Simulation summary

Task: estimate the r2SCAN+rVV10 result for TiCoCuSi (F$\bar{4}$3m, #216).
Answer: density 6.92 g/cm³ and cohesive energy 5.13 eV/atom